DFT results

| crystal | space group | theory | result |
|---|---|---|---|
| NbMo intermetallic | Fd-3m | DFT (PBEsol) | elastic tensor component C44 66.82 GPa; polarization-averaged intraband plasma energy 8.455 eV; direction-averaged ρλ 6.149 10⁻¹⁶ Ω m²; Poisson's ratio (Voigt–Reuss–Hill average) 0.334; polycrystalline longitudinal elastic wave velocity v_l 6.025 km/s; transverse elastic wave velocity in the polycrystal 3.011 km/s |
| TeAsI | P3m1 | PET-MAD-S 1.6+D3(BJ) (machine-learned potential) | elastic tensor component C44 10.93 GPa; Poisson's ratio (Voigt–Reuss–Hill average) 0.240 |
| Cl6K2S | Fm-3m | DFT (PBEsol) | elastic tensor component C44 10.78 GPa; Poisson's ratio (Voigt–Reuss–Hill average) 0.267; polycrystalline longitudinal elastic wave velocity v_l 3.406 km/s; transverse elastic wave velocity in the polycrystal 1.921 km/s; Θ_D (elastic) 217.7 K |
| BaMgAl intermetallic | I4/mmm | PET-OMAD-S (machine-learned potential) | elastic tensor component C44 9.28 GPa; Poisson's ratio (Voigt–Reuss–Hill average) 0.263; polycrystalline longitudinal elastic wave velocity v_l 3.565 km/s; transverse elastic wave velocity in the polycrystal 2.023 km/s; Θ_D (elastic) 213.6 K |
| SrMgZn3 intermetallic | I-4m2 | PET-MAD-S 1.6 (machine-learned potential) | elastic tensor component C44 27.51 GPa; Poisson's ratio (Voigt–Reuss–Hill average) 0.345 |
| calcium platinum nickel germanide Ca2PtNiGe2 | P-4m2 | PET-OMat-S (machine-learned potential) | elastic tensor component C44 32.44 GPa; Poisson's ratio (Voigt–Reuss–Hill average) 0.313; polycrystalline longitudinal elastic wave velocity v_l 3.727 km/s; transverse elastic wave velocity in the polycrystal 1.945 km/s; Θ_D (elastic) 236.6 K |
| ordered Hf0.6Zr0.4S1.2Se0.8 | P3m1 | PET-OMat-S+D3(BJ) (machine-learned potential) | elastic tensor component C44 15.08 GPa; Poisson's ratio (Voigt–Reuss–Hill average) 0.220 |
| FH2MgRb | P4/mmm | PET-MAD-S 1.6 (machine-learned potential) | elastic tensor component C44 47.22 GPa; Poisson's ratio (Voigt–Reuss–Hill average) 0.163; polycrystalline longitudinal elastic wave velocity v_l 5.499 km/s; transverse elastic wave velocity in the polycrystal 3.490 km/s; Θ_D (elastic) 479.1 K |
| LaLuS2 | P4/mmm | MACE-MPA-0 (machine-learned potential) | elastic tensor component C44 26.12 GPa; Poisson's ratio (Voigt–Reuss–Hill average) 0.296 |
| In6GaAlSb8 | R3m | PET-OMAD-S (machine-learned potential) | elastic tensor component C44 18.91 GPa; Poisson's ratio (Voigt–Reuss–Hill average) 0.282; Vickers hardness H_V from an empirical formula 3.258 GPa; polycrystalline longitudinal elastic wave velocity v_l 3.593 km/s; transverse elastic wave velocity in the polycrystal 1.978 km/s; Θ_D (elastic) 204.4 K |
| zirconium tantalum aluminum carbide ZrTa2AlC2 | P63mc | MACE-MPA-0 (machine-learned potential) | elastic tensor component C44 125.4 GPa; Poisson's ratio (Voigt–Reuss–Hill average) 0.252; polycrystalline longitudinal elastic wave velocity v_l 6.006 km/s; transverse elastic wave velocity in the polycrystal 3.460 km/s; Θ_D (elastic) 475.4 K |
| CdLaYAl intermetallic | F-43m | hybrid DFT (HSE06) | elastic tensor component C44 51.75 GPa; Poisson's ratio (Voigt–Reuss–Hill average) 0.247; polycrystalline longitudinal elastic wave velocity v_l 4.264 km/s; transverse elastic wave velocity in the polycrystal 2.472 km/s; Θ_D (elastic) 271.7 K |